First-principles data

| Formula | Space group | Case | Theory | Main component Vzz of the tantalum EFG tensor [10²¹ V/m²] | Ta quadrupolar asymmetry parameter ηQ | ¹⁸¹Ta quadrupolar coupling constant CQ [MHz] | max. ν_NQR(¹⁸¹Ta) [MHz] |
|---|---|---|---|---|---|---|---|
| TaPt2Cu | Pmmn | element: Ta | PBE | 5.41 | 0.09 | 414.95 | 88.84 |